DFT results

Calculations on an O atom (bonded to 4 Zn; 2.90 Å from the defect) at an O vacancy holding two H (charge 0; as two H on metals; the missing O was bonded to 3 In and 1 Zn; nearest metals In at 2.1 Å, In at 2.3 Å, Zn at 2.3 Å, In at 2.4 Å and Zn at 2.9 Å) in amorphous InGaZnO4 with HSE06 on r2SCAN geometries (remark: such values missed their lab check; a learned potential made the glass; includes a lasting rearrangement of the glass) yield a nuclear quadrupole coupling constant C_Q of ¹⁷O of 3.00 MHz.